First-principles data

Calculations on an O atom (bonded to 1 In, 1 Ga and 1 Zn; 3.26 Å from the defect) at an O vacancy (charge +2; the missing O was bonded to 1 In and 3 Zn; nearest metals Zn at 2.0 Å, In at 2.2 Å, Zn at 2.4 Å, Zn at 2.7 Å and Zn at 3.3 Å) in amorphous InGaZnO4 with HSE06 on r2SCAN geometries (remark: such values missed their lab check; a learned potential made the glass; includes a lasting rearrangement of the glass; the sign means little, as η is near 1) yield a nuclear quadrupole coupling constant C_Q of ¹⁷O of -3.21 MHz.